Calculated properties

According to r2SCAN+rVV10, the etch step (*CH2)2(*O)SiF + H(g) → (*CH2)2SiF• + *OH (H• breaking the Si-O back bond, from the O side; CH2 in place of two of the site's O neighbours) on hydroxylated (101) face of α-cristobalite (SiO₂) bearing 4.9 Q³ silanols per nm² (A_cell = 1.63 nm²) (remark: this method missed its lab check on barriers; a lower path may exist; semilocal DFT tends to lower or remove radicals' barriers) has an intrinsic activation barrier (referenced to the adsorbed reactants) of 1.67 eV, a TS energy relative to isolated reactants of 1.58 eV and a backward barrier of 0.52 eV.